HISS predicts that a near-interfacial V_Si center in a SiO2-on-Si(111) stack (4.7 Å into the Si from interface 2, at a site bonded to 4 Si) (remark: one site in one model; one charge is only metastable; the same calculation in HSE06 missed its lab check) has a -1/-2 trap level above the silicon valence band edge of 1.68 eV.